compound  system  theory  remark  transition level above valence band of Si0.5Ge0.5 (-1/-2) [eV]
V_Ge center in the near-interface region of SiO2-on-Si0.5Ge0.5(001) with Si0.5Ge0.5 strained in plane to Si  3.3 angstroms inside the Si0.5Ge0.5 from interface 2, at a site with 2 Ge and 2 Si bonds  TASK  one site in one model; one charge is only metastable; a nearby site is lower; a lower state of another sort isn't counted; includes a wider rearrangement of the stack; its rebonding leaves an atom further out short of a bond; not converged with the cell's size; the same calculation in HSE06 missed its lab check  1.30